{"formula": "Ta6NbCo6", "sg": "R-3m, rhombohedral", "case": "(10-11) facet, 8.4 Å film", "xc": "HSEsol", "remark": "doubtful: it includes the strain energy of another functional's geometry", "E_surf [J m-2]": 3.48}
{"formula": "beta-NaFeO2-type lithium indium disulfide", "case": "(100) facet, 13.8 Å film", "xc": "HISS", "computed direct band gap [eV]": 3.260, "measured": "bulk LiInS2 (Pna21): band gap = 3.56 eV (298 K)"}